First-principles data

CoNiB (Fmmm), at 4 GPa
functional: DFT-PBEsol
density of states within about 0.2 eV of the Fermi energy: 0.782 states/eV per atom
spin polarisation in the vicinity of the Fermi level: -12.94 %
largest single-site spin moment (m<sub>max</sub>): 0.535 μ_B

ScAlN<sub>2</sub> (C2/m), +4.5% shear strain between [010] and [100]
functional: DFT-PBEsol
computed energy gap: 0.65 eV

TaVH (Cm), -3% biaxial strain in the (001) plane
functional: DFT-PBEsol
length of lattice vector a: 4.460 Å
b lattice parameter: 3.121 Å
lattice parameter c: 4.665 Å
calculated density: 11.91 g cm⁻³
mean NN distance: 1.812 Å
smallest first-neighbour distance of hydrogen: 1.758 Å

Pb2NiGe2O7 (P21212)
functional: PBE+U
formation energy: -1.78 eV/atom